Computed values

Q: What does LAK on r2SCAN geometries give for an O atom (bonded to 2 Ga and 1 Zn; 3.21 Å from the defect) at an O vacancy (charge +2; the missing O was bonded to 2 In and 2 Zn; nearest metals Zn at 1.7 Å, In at 2.6 Å, Ga at 3.0 Å, Zn at 3.1 Å and Zn at 3.2 Å) in amorphous phase of In-Ga-Zn-O with 1:1:2 cation stoichiometry (remark: such values missed their lab check; a learned potential made the glass; includes a lasting rearrangement of the glass)?
A: The oxygen-17 quadrupolar coupling C_Q is 4.55 MHz.

Q: What does ωB97M-V//ωB97X-D3(BJ) give for the gas-phase dissociation PCl2(SMe) → PCl(SMe) + Cl (remark: not checked against measurements)?
A: The dissociation energy at 0 K is 3.37 eV.

Q: What does ωB97X-D3(BJ) give for gaseous InMe(OH)2⁻ (doublet, anion of: dihydroxo(methyl)indium)?
A: The interatomic distance d(In-C) is 2.209 Å, the shortest center-to-ligand In-O distance is 2.086 Å, the longest center-to-ligand In–O distance is 2.098 Å, the narrowest C–In–O angle is 107 deg, the largest C–In–O bond angle is 110 deg and the O–In–O valence angle is 102 deg.

Q: What does HSE06 on r2SCAN+rVV10 geometries give for wurtzite AlN with Gd on 16.7% of the cation sites ((0001) film at +1% biaxial strain, one quasi-random Al40Gd8N48 cell, uniform polarization reversal through the layered hexagonal structure) (remark: 4f levels left out)?
A: The calculated band gap (at the transition state) is 3.01 eV.

Task: estimate the RPBE + transition-state theory with r2SCAN vibrations result for the Ru vacancy on Ru/Si-terminated CsCl-type RuSi(211) (ideal cut) (remark: the same calculation in r2SCAN missed its lab check on pure metals' adatoms; this ideal face wouldn't be stable in equilibrium).
Answer: log₁₀(D∥ / cm² s⁻¹) of the defect at 300 °C, parallel to [011̄] -20.0

Task: estimate the DFT-LDA result for the perovskite phase of LaAlO₃ ((110) film at -2% biaxial strain, space group Imma, pseudocubic axes a ≤ b, single domain at 0 K and fixed strain) (remark: not checked against measurements).
Answer: relative permittivity normal to the film between −1 and +1 MV/cm 23.3, field-induced polarization perpendicular to the film at 1 MV/cm 1.97 μC/cm² and energy stored per unit volume at a through-thickness field of 1 MV/cm 0.99 J/cm³

Q: What does RPBE give for [12̄10] symmetric tilt grain boundary with (202̄1) boundary plane in hcp Ru (remark: not checked against measurements)?
A: The ideal work of separation is 4.62 J m-2.

Task: estimate the GGA-PBEsol result for the v_Mo–W_Mo complex in body-centered cubic Mo (most stable configuration on the diffusion path) (remark: a rival form or path lies close; this method missed its lab check).
Answer: defect relaxation volume -5.4 Å^3